Calculated properties

When a C atom (bonded to 3 H and N; one of 8 alike) of intact adsorbed Ta(NMe2)5 on pristine C54 TiSi2(001) (coverage 0.64 per nm²) is calculated with r2SCAN+rVV10 (remark: the thin slab distorts; the surface is metastable, as it has a lower form; at best metastable, as a reacted form is lower), the d_min(C–H) is 1.09 Å, the longest C–H bond is 1.12 Å, the length of the C–N bond is 1.44 Å and the height along the surface normal, measured from the adsorbate-free slab's topmost heavy atom is 3.2 Å.
When a C atom (bonded to 3 H and N; C-N 1.47 Å; one of 9 alike) of intact adsorbed Ta(NMe2)5 on bare (0001) β-Si3N4 (coverage 0.67 per nm²) is calculated with r2SCAN+rVV10 (remark: the surface is metastable, as it has a lower form; at best metastable, as a reacted form is lower), the d_min(C–H) is 1.08 Å, the longest C–H bond is 1.10 Å and the height along the surface normal, measured from the adsorbate-free slab's topmost heavy atom is 5.0 Å.
We ran r2SCAN+rVV10 on a surface C atom (bonded to 3 H, and to S of the adsorbate; 1.8 Å below the adsorbate-free surface's top heavy atom) beside reacted SOCl2 (turned into CH3Cl2OS (with CH3 from the slab, on Si)) on TMS-functionalized α-cristobalite SiO2(101) with 2.4 O-TMS and 2.4 OH per nm² (coverage 0.61 per nm²) (remark: one of several forms of this termination; other products may be lower) and found that its d_min(C–H) is 1.08 Å, its longest C–H bond is 1.09 Å and its length of the C-S bond to the adsorbed species is 1.80 Å.
We ran r2SCAN+rVV10 on a C atom (bonded to 3 H and O; one of 4 alike) of intact adsorbed Ge(OMe)4 on clean Cu(111) surface (coverage 1.14 per nm²) (remark: at best metastable, as a reacted form is lower) and found that its d_min(C–H) is 1.09 Å, its longest C–H bond is 1.10 Å, its length of the C–O bond is 1.42 Å and its height along the surface normal, measured from the adsorbate-free slab's topmost heavy atom is 4.9 Å.